| Crystal | Space group | Functional | Result |
|---|---|---|---|
| monoclinic Zr4PTe4 | #12 | r2SCAN+rVV10 | elastic constant C46 -10.4 GPa |
| SrRhAl4Si2 | P4/mmm | r2SCAN | elastic constant C11 169 GPa; elastic constant C12 55.2 GPa; elastic constant C13 61.3 GPa; elastic constant C33 165 GPa; elastic constant C44 66.0 GPa; elastic constant C66 58.0 GPa |